formula, symmetry, method, remark, electron effective mass [m_0]
ordered BaAgAs₀.₅P₀.₅, "P6̄m2, hexagonal", v2-sregTM, doubtful: the gap is so narrow that the bands may be inverted, 0.53
ScMg3AlO6, R3m, DFT-PBEsol, -, 0.43
LaZrSbO6, P312, mTASK, -, 0.82
Cs₃AuCl₂, "I4/mmm, tetragonal", DFT-PBEsol, -, 0.43